With PBEsol (partly with r2SCAN force constants) + T-matrix and Boltzmann transport, we obtain for a substitutional Ir atom in Ge (germanium) (charge-neutral paramagnetic centers with 1 unpaired electron, N<sub>def</sub> = 1×10^20 cm^-3) (remark: the same calculation in r2SCAN missed its lab check; leaves out scattering by the defect's spin or reorientation; from a small supercell, whose images affect the defect strongly; the host's gap nearly or wholly closes in this functional; sensitive to a small gap between the defect's levels) a mean inverse phonon lifetime at 0.5 THz from defect-induced force-constant changes alone of 0.17 ns⁻¹, a mean inverse phonon lifetime at 1 THz from defect-induced force-constant changes alone of 4.3 ns⁻¹, a mean inverse phonon lifetime at 1.5 THz from defect-induced force-constant changes alone of 87 ns⁻¹, a mean inverse phonon lifetime at 2 THz from defect-induced force-constant changes alone of 58 ns⁻¹, a mean inverse phonon lifetime at 3 THz from defect-induced force-constant changes alone of 64 ns⁻¹ and a mean inverse phonon lifetime at 4 THz from defect-induced force-constant changes alone of 6.4 ns⁻¹. Calculations on La on Ga's site in α-Ga2O3 (R-3c) (neutral, La relaxed off the site, 1e20 defects/cm³) with PBEsol (partly with r2SCAN force constants) + T-matrix and Boltzmann transport (remark: the same calculation in r2SCAN missed its lab check; the change in the bonds probably reaches beyond the atoms calculated) yield a mean inverse phonon lifetime at 1.5 THz from defect-induced force-constant changes alone of 1.1 ns⁻¹, a mean inverse phonon lifetime at 2 THz from defect-induced force-constant changes alone of 4.3 ns⁻¹, a mean inverse phonon lifetime at 3 THz from defect-induced force-constant changes alone of 63 ns⁻¹, a mean inverse phonon lifetime at 4 THz from defect-induced force-constant changes alone of 89 ns⁻¹, a mean inverse phonon lifetime at 6 THz from defect-induced force-constant changes alone of 65 ns⁻¹ and a mean inverse phonon lifetime at 8 THz from defect-induced force-constant changes alone of 150 ns⁻¹. With r2SCAN + T-matrix and Boltzmann transport, we obtain for W on Ga's site in zinc-blende GaAs (F-43m) (neutral, 1 unpaired electron, 1e20 defects/cm³) (remark: this method missed its lab check; leaves out scattering by the defect's spin or reorientation; rough, as the forces aren't linear in the displacement; the force constants are rough; sensitive to a small gap between the defect's levels) a mean inverse phonon lifetime at 0.5 THz from defect-induced force-constant changes alone of 0.040 ns⁻¹, a mean inverse phonon lifetime at 1 THz from defect-induced force-constant changes alone of 0.60 ns⁻¹, a mean inverse phonon lifetime at 1.5 THz from defect-induced force-constant changes alone of 3.8 ns⁻¹, a mean inverse phonon lifetime at 2 THz from defect-induced force-constant changes alone of 24 ns⁻¹, a mean inverse phonon lifetime at 3 THz from defect-induced force-constant changes alone of 38 ns⁻¹ and a mean inverse phonon lifetime at 4 THz from defect-induced force-constant changes alone of 3.4 ns⁻¹. Calculations on a P interstitial defect in beta-silicon nitride (P6<sub>3</sub>/m) (charge state +2, 1 unpaired electron, free-carrier scattering neglected, defect concentration 1 × 10²⁰ cm⁻³) with HSE06 (partly with r2SCAN force constants) + T-matrix and Boltzmann transport (remark: the same calculation in r2SCAN missed its lab check on dopants that give free carriers; the defect's scattering is probably a little low; leaves out scattering by the defect's spin or reorientation; this method makes the pure crystal's conductivity far too high) yield a mean inverse phonon lifetime at 2 THz from defect-induced force-constant changes alone of 1.0 ns⁻¹, a mean inverse phonon lifetime at 3 THz from defect-induced force-constant changes alone of 17 ns⁻¹, a mean inverse phonon lifetime at 4 THz from defect-induced force-constant changes alone of 14 ns⁻¹, a mean inverse phonon lifetime at 6 THz from defect-induced force-constant changes alone of 49 ns⁻¹, a mean inverse phonon lifetime at 8 THz from defect-induced force-constant changes alone of 74 ns⁻¹ and a mean inverse phonon lifetime at 12 THz from defect-induced force-constant changes alone of 110 ns⁻¹.